DFT results

Formula & Space group & Case & Method & Remark & Result \\
\hline
K$_4$Fe$_3$BO$_8$ & Cc & - & r2SCAN+U & - & bulk modulus 61 GPa \\
Ti$_2$VCoZnSi & Pmmn & - & r²SCAN & the magnetic order is undecided & largest atomic moment 1.63 μB; magnetisation 0.00 T; size of the spin polarisation at Fermi level 0.00 %; lead of parallel spins over the best other order -8 meV per magnetic atom \\
NaFeO$_3$ & R$\bar{3}$c & - & r²SCAN & - & volume 10.1 Å³/atom \\
Ni$_2$Pd$_{16}$B$_3$ & C2/m & (110) surface & r²SCAN & - & work function 4.41 eV \\